DFT results

At the PET-OMAD-S (machine-learned potential) level, La4PN3 (Pm-3m) shows a Debye temperature from elastic constants of 335.8 K.
At the SevenNet-l3i5 (machine-learned potential) level, YCo3NiB (P6/mmm) shows a Debye temperature from elastic constants of 392.7 K.
At the PBE level, tungsten molybdenum nitride (WMoN2) (P3m1) shows a Debye temperature from elastic constants of 386.9 K.
According to PET-MAD-S 1.6 (machine-learned potential), D03 TaW3 has a Debye temperature from elastic constants of 314.5 K.
According to rigid-ion Morse (force field), barium zirconium tin oxide (Ba2ZrSnO6) (Fm-3m) has a Debye temperature from elastic constants of 515.6 K.
At the PBEsol level, Sn2GeSiO8 (Pm) shows a Debye temperature from elastic constants of 645.4 K.
According to PET-OMAD-S (machine-learned potential), Si3Ge2Sn (Imm2) has a Debye temperature from elastic constants of 341.0 K.
At the PBE level, Li4Cl3Br (R-3m) shows a Debye temperature from elastic constants of 348.6 K.
At the PBE level, In4P2AsSb (Pmm2) (remark: doubtful) shows a Debye temperature from elastic constants of 241.3 K.
At the MACE-MPA-0+D3(BJ) (machine-learned potential) level, Lu2InSbO6 (R3) shows a Debye temperature from elastic constants of 289.9 K.
At the LAK level, ScInN2 (P4/mmm) shows a Debye temperature from elastic constants of 617.9 K.
At the MACE-MPA-0 (machine-learned potential) level, Si6C4SnGe (P1) shows a Debye temperature from elastic constants of 516.8 K.
At the r2SCAN level, SnSi2Ge (Fmm2) shows a Debye temperature from elastic constants of 349.2 K.
At the PET-OMAD-S (machine-learned potential) level, Ag5Cl3Br2 (Immm) shows a Debye temperature from elastic constants of 144.4 K.
At the PBE level, Ru2Sb2TeS (P21) shows a Debye temperature from elastic constants of 366.2 K.
According to PBE, L12 Ni3Pd has a Debye temperature from elastic constants of 421.8 K.